First-principles data

compound, space group, functional, calculated smallest direct gap [eV]
barium zinc oxide, Cmcm, rev-vdW-DF2, 2.254